GaNbTe4 in P2/m / DFT (LDA) / density of states within about 0.2 eV of the Fermi level 0.554 states/eV per atom
NbMoSe₄ in P6̄m2 / GFN1-xTB (tight binding) (remark: doubtful: it relaxed to a cell whose proportions differ from the given one's by over 8%) / density of states within about 0.2 eV of the Fermi level 0.825 states/eV per atom